Within PET-MAD-S 1.6 (machine-learned potential), an ordered In₀.₅Ga₀.₅N(112̄0) slab [R3m] (10.1 Å slab) is found to have a surface energy of 1.44 J/m2. Within DFT (PBEsol), an ordered Mg₀.₅Zn₀.₅Se(110) slab [P4/mmm] (10.9 Å slab) is found to have a calculated band gap of 0.00 eV. NiAs-type SnCu was studied in PBE+D3(BJ), where its density of states within about 0.4 eV of the Fermi level equals 0.308 states/eV per atom. Substitutional vanadium on the ruthenium site in Sr₂RuSnO₆ [I4/m] (1/4 substitution) was studied in DFT (PBEsol), where its lattice constant a equals 5.570 Å, its lattice constant c equals 8.069 Å, its mean distance from the doped site to its 6 nearest neighbours equals 1.912 Å and its change in volume per atom equals -0.810 %. Within DFT (LDA), an ultrathin sheet of germanium phosphide [C2/m] (N = 2 layers) is found to have an ionization energy of 4.95 eV. an indium oxide(100) slab [Pbcn] (16.0 Å slab) was studied in HSE06@PBE, where its calculated smallest direct gap equals 2.184 eV. When bulk In2O3 (cubic, Ia-3) is measured, the band gap is 2.8 eV (direct). The (001) surface of Ir2Co3 [Immm] (19.4 Å film) was studied in DFT (PBE), where its density of states within about 0.2 eV of the Fermi level equals 1.401 states/eV per atom, its spin polarisation near the Fermi level equals -28.80 % and its largest spin moment on one atom equals 1.724 μB. Ge substituting for Sb (next to 1 B and 3 Ga) in GaBSb2 [R3m] (12.5% Ge) was studied in DFT (PBEsol) (remark: doubtful), where its density of states within about 0.4 eV of the Fermi level equals 0.124 states/eV per atom. ordered W₀.₅Mo₀.₅SSe [Pm] was studied in r2SCAN+D3(BJ) (remark: doubtful), where its mean electron effective mass equals 0.63 m_e. titanium aluminide [P6̄m2] was studied in DFT (r2SCAN), where its density of states within about 0.4 eV of the Fermi level equals 1.008 states/eV per atom. Within DFT (LDA), an ultrathin sheet of Sc₂SeTe₂ [R3m] (N = 2 layers) (remark: doubtful) is found to have an ionization energy of 5.37 eV. indium [I4̄3d] was studied in DFT (r2SCAN), where its lattice constant a equals 6.828 Å, its density equals 7.186 g/cm³, its mean distance to the nearest neighbour equals 3.194 Å and its shortest distance between two atoms equals 3.194 Å. Measurements on In (face-centred tetragonal, I4/mmm) find a density of 7.31 g/cm³ (293 K). The (100) surface of InAgTe2 [P-421m] (14.7 Å film) was studied in DFT (PBEsol), where its electron affinity equals 4.34 eV. Within vdW-DF2, Ba₃Zr₂O₇ [I4/mmm] is found to have a calculated widest gap near the Fermi level of 3.060 eV and a calculated gap between filled and empty levels of 3.060 eV. Within DFT (PBEsol), a (101̄0)-oriented slab of lithium chloride (~14 Å thick, outermost Cl replaced by I) is found to have an ionization energy of 5.71 eV. an Ag₃In(101̄0) slab [P3̄m1] (5.2 Å slab) was studied in DFT (r2SCAN) (remark: doubtful), where its work function equals 4.34 eV.